Computed values

WBO3 in P6322, #182 | r2SCAN+U | maximum atomic magnetic moment μ_max 1.58 Bohr magnetons | saturation magnetization 0.00 T | energy gain of the FM state over the most stable alternative spin configuration -5 meV per magnetic atom
barium lanthanum titanium oxide Ba3LaTi4O12 in Im-3m, #229 | r2SCAN+U (remark: the magnetic order is undecided) | maximum atomic magnetic moment μ_max 0.20 Bohr magnetons | saturation magnetization 0.05 T | energy gain of the FM state over the most stable alternative spin configuration 4 meV per magnetic atom
KCuCrO4F in Pna21, #33 | DFT-r2SCAN (remark: the magnetic order is undecided) | maximum atomic magnetic moment μ_max 0.73 Bohr magnetons | saturation magnetization 0.00 T | energy gain of the FM state over the most stable alternative spin configuration 0.0 meV per magnetic atom
titanium niobium vanadium oxide TiNbVO6 in C2/m, #12 | DFT-r2SCAN | maximum atomic magnetic moment μ_max 1.38 Bohr magnetons | saturation magnetization 0.00 T | energy gain of the FM state over the most stable alternative spin configuration -1 meV per magnetic atom
MnZr2Cl6 in P-3m1 | r2SCAN+U+rVV10 | maximum atomic magnetic moment μ_max 4.43 Bohr magnetons | saturation magnetization 0.00 T | energy gain of the FM state over the most stable alternative spin configuration -12 meV per magnetic atom
KNaGdScS4 in P2/m, #10 | DFT-r2SCAN (remark: the magnetic order is undecided) | maximum atomic magnetic moment μ_max 6.96 Bohr magnetons | saturation magnetization 0.44 T | energy gain of the FM state over the most stable alternative spin configuration -1 meV per magnetic atom
VSi2O6 in C2/c, #15 | r2SCAN+U (remark: the magnetic order is undecided) | maximum atomic magnetic moment μ_max 0.79 Bohr magnetons | saturation magnetization 0.11 T | energy gain of the FM state over the most stable alternative spin configuration 0.0 meV per magnetic atom
Fe-Ga compound Fe2Ga in Immm, #71 | DFT-r2SCAN | maximum atomic magnetic moment μ_max 2.68 Bohr magnetons | saturation magnetization 1.58 T | magnitude of the spin polarisation P at the Fermi energy 25 % | energy gain of the FM state over the most stable alternative spin configuration 81 meV per magnetic atom
silver cobalt iron oxide Ag2CoFeO4 in R-3m, #166 | r2SCAN+U | maximum atomic magnetic moment μ_max 3.97 Bohr magnetons | saturation magnetization 0.00 T | energy gain of the FM state over the most stable alternative spin configuration -8 meV per magnetic atom
MnBe2Al4 in Cmcm | DFT-r2SCAN | maximum atomic magnetic moment μ_max 1.51 Bohr magnetons | saturation magnetization 0.18 T | magnitude of the spin polarisation P at the Fermi energy 30 % | energy gain of the FM state over the most stable alternative spin configuration 15 meV per magnetic atom
Zr4O7F in P-43m, #215 | DFT-r2SCAN (remark: the magnetic order is undecided) | maximum atomic magnetic moment μ_max 0.11 Bohr magnetons | saturation magnetization 0.08 T | magnitude of the spin polarisation P at the Fermi energy 90 %
samarium iridium oxide Sm5Ir2O12 in I41/a, #88 | DFT-r2SCAN (remark: 4f moments left out) | maximum atomic magnetic moment μ_max 0.83 Bohr magnetons | saturation magnetization 0.14 T
U-Mn compound UMn2 in Fd-3m, #227 | DFT-r2SCAN | maximum atomic magnetic moment μ_max 3.01 Bohr magnetons | saturation magnetization 0.69 T | magnitude of the spin polarisation P at the Fermi energy 57 %
barium iridium nitride Ba3IrN3 in P63/m, #176 | DFT-r2SCAN | maximum atomic magnetic moment μ_max 0.18 Bohr magnetons | saturation magnetization 0.00 T | magnitude of the spin polarisation P at the Fermi energy 0.00 % | energy gain of the FM state over the most stable alternative spin configuration -21 meV per magnetic atom
Rb5PdO2Te in P4/mmm | r2SCAN+rVV10 | maximum atomic magnetic moment μ_max 0.44 Bohr magnetons | saturation magnetization 0.00 T | energy gain of the FM state over the most stable alternative spin configuration -6 meV per magnetic atom
Sc-Zr-Ti compound ScZrTi in P-6m2, #187 | r2SCAN+rVV10 (remark: the magnetic order is undecided) | maximum atomic magnetic moment μ_max 0.42 Bohr magnetons | saturation magnetization 0.00 T | magnitude of the spin polarisation P at the Fermi energy 0.00 % | energy gain of the FM state over the most stable alternative spin configuration -1 meV per magnetic atom